Calculated properties

| Compound | Symmetry | Functional | Calculated least direct gap [eV] |
|---|---|---|---|
| AlB2O4F | Cm | HSE06 | 7.37 |
| KHSO4 | P21 | HSE06 | 7.67 |